Calculated properties

Q: What does a mean-field microkinetic model on rev-vdW-DF2 (worse than guessing on published processes) give for thermal atomic layer deposition of TiSi₂ from TiF₄ and then SiH₂I₂ on the silicon-terminated C54-TiSi₂(111) surface (doses: 10 Pa for 2 s then 100 Pa for 10 s, with 5 s purges) (remark: this model missed its lab check; some by-products' volatility is assumed; saturation is unsure, as dense layers rebuild the surface; no growth of TiSi2; that may be false, as this functional puts deposition too far uphill; the amount may depend on the film's assumed reach)?
A: The net Si growth per cycle (400 °C) is 0.00 atoms/nm² and the net Ti growth per cycle (400 °C) is 0.00 atoms/nm².

Q: What does a mean-field microkinetic model on r2SCAN+rVV10//rev-vdW-DF2 (worse than guessing on published processes) give for the thermal ALD cycle WBr₅ → purge → SiH₂Cl₂ → purge for WSi₂ on Si-terminated WSi₂(112) of the tetragonal phase (doses: 10 Pa for 2 s then 100 Pa for 10 s, with 5 s purges) (remark: this model missed its lab check; growth from the precursor alone may be false; some by-products' volatility is assumed; saturation is unsure, as dense layers rebuild the surface; etching; that may be false, as this functional puts deposition too far uphill)?
A: The net Si growth per cycle (400 °C) is -4.3 atoms/nm² and the net W growth per cycle (400 °C) is -2.1 atoms/nm².

Q: What does a mean-field microkinetic model on optB88-vdW//rev-vdW-DF2 (worse than guessing on published processes) give for thermal atomic layer deposition of TaSi₂ from sequential pulses of Ta((CH₃)₃CN)(N(CH₃)₂)3 and SiH₂Cl₂ on the Si-terminated TaSi₂(101̄2) surface (doses: 10 Pa for 2 s then 100 Pa for 10 s, with 5 s purges) (remark: this model missed its lab check; growth from the precursor alone may be false; the model has no sink for the precursor's carbon, so any that stays limits growth; some by-products' volatility is assumed; saturation is unsure, as dense layers rebuild the surface; no growth of TaSi2, with solid Si3N4 favoured; that may be false, as this functional puts deposition too far uphill; not yet steady)?
A: The net Si growth per cycle (200 °C) is 0.023 atoms/nm² and the net Ta growth per cycle (200 °C) is 0.012 atoms/nm².

Task: estimate the a mean-field microkinetic model on rev-vdW-DF2 (worse than guessing on published processes) result for thermal ALD of TiSi on Si-terminated TiSi(210) (axes b < c < a) from TiCl4, then SiCl4, then H2 (doses: 10 Pa for 2 s then 100 Pa for 10 s then 100 Pa for 10 s, with 5 s purges) (remark: this model missed its lab check; no growth of TiSi, with solid TiCl3 favoured; that may be false, as this functional puts deposition too far uphill).
Answer: net Si growth per cycle (100 °C) 0.00 atoms/nm² and net Ti growth per cycle (100 °C) 0.00 atoms/nm²